Simulation summary

Q: What does DFT (PBEsol) give for SnCu₂Ag (Pmn2₁) (+0.5% (001) biaxial strain) (remark: doubtful)?
A: The strain energy per atom is 0.313 meV atom⁻¹.

Experimentally, CdS (P63mc) has a formation enthalpy of -149.4 kJ/mol (hexagonal, 298 K).
Task: estimate the DFT (PBEsol) result for greenockite (CdS).
Answer: enthalpy of formation -0.65 eV per atom

Task: estimate the DFT (PBE) result for MnFePtCo9 (P3m1) (+1% biaxial strain in the (0001) plane).
Answer: average volume per atom 11.8 Å^3/atom

Task: estimate the DFT (PBE) result for ordered Mg₀.₅Zn₀.₅O (P3m1) (remark: without LO-TO splitting).
Answer: highest optical phonon frequency at Γ 516 1/cm

Q: What does revPBE give for VGaCGe (P3m1)?
A: The DOS within ~0.2 eV of E_F is 0.618 states/eV per atom, the spin polarization near the Fermi level is -9.79 % and the maximum spin magnetic moment on a single atom is 1.785 μB.

Q: What does DFT (PBEsol) give for Ni₃Pt₂Fe₄Mn (Pm)?
A: The DOS within ~0.2 eV of E_F is 0.745 states/eV per atom, the spin polarization near the Fermi level is -38.66 % and the maximum spin magnetic moment on a single atom is 3.158 μB.

Task: estimate the DFT (PBE) result for a nanosheet of TaSe₂ (fixed TaS₂ cell).
Answer: work function Φ 4.59 eV

Q: What does PBE+D3(BJ) give for Hf₂SSe₂Te (P3m1) (P3m1-type order, 10% pairs of dissimilar atoms)?
A: The average volume per atom is 24.6 Å^3/atom.

Q: What does HSE06 hybrid DFT give for ordered Hf₀.₇₅Ti₀.₂₅O₂ (P4̄m2)?
A: The computed E_gap is 3.90 eV.

Q: What does DFT (PBE) give for CO₂ (P4₂/mnm)?
A: The computed lowest direct bandgap is 1.002 eV.

Task: estimate the PBE+D3(BJ) result for MoTaSe₄ (P6̄m2).
Answer: average volume per atom 20.3 Å^3/atom

Task: estimate the DFT (PBEsol) result for Ag₅In₃O₄ (C2/m).
Answer: average volume per atom 18.4 Å^3/atom

Task: estimate the PET-MAD-S 1.6 (machine-learned potential) result for TaSi₂ (Fddd) (remark: without LO-TO splitting).
Answer: highest optical phonon frequency at Γ 419 1/cm

Q: What does SevenNet-0 (machine-learned potential) give for Sn₆C₅Ge (P3m1)?
A: The lowest zone-center optical phonon frequency (negative if imaginary) is 36.90 1/cm.

Task: estimate the GW (G0W0@PBE) result for ordered Ge₀.₂₅Si₀.₇₅ (P4̄m2).
Answer: computed lowest direct bandgap 1.173 eV

Task: estimate the r2SCAN meta-GGA result for TiHfPb₂O₆ (I4mm) (+2% (100) biaxial strain).
Answer: hole effective mass (harmonic mean over directions) 0.554 m0 and mean in-plane normal stress in the tension-positive convention 4.389 GPa